DFT results

Li3CdZn2In3As3P3 [Pmm2] by DFT-r2SCAN => volume 21.2 Å³/atom
GdBiCr₂O₆ [Pmc2₁, no. 26] by DFT-r2SCAN => volume 11.4 Å³/atom